Compound; Symmetry; System; Theory; Remark; Result
In2AlN3; P3m1, #156; neutral In vacancy (V_{In}) (site 3 of 4), 36-atom supercell; revTPSS; doubtful: the moment doesn't fit the electron count, so bands are partly filled on this k-mesh; "net μ_spin per cell 1.122 Bohr magnetons; maximum atom-resolved spin moment 0.508 Bohr magnetons"
Au5Cu2; C2/c, #15; (001)-oriented surface, film thickness 10.9 Å; DFT (r2SCAN); doubtful: the cells may differ in a second way, such as a distortion that only some of them made, so their differences needn't come from the stated change; surface energy σ 1.02 J/m^2